We ran PBEsol on interstitial C at the Σ3 (112)[11̄0] symmetric tilt grain boundary in RuAl with the CsCl structure (0.87 nm² per solute atom) (remark: not checked against measurements) and found that its E_seg at the most stable site, relative to a bulk RuAl interstitial site (negative = bound) is -1.39 eV.